Calculations on FePt2Pd (Pmmm) (on the lattice of FePt2Ni) with HISS yield a total magnetic moment per atom of 1.1 μB per atom. Calculations on CuFe4Hf (F-43m) with LAK yield a theoretical energy gap of 0.0 eV.